First-principles data

Nb₂CP MAX phase (10-10) surface by PBEsol -> WF 4.37 eV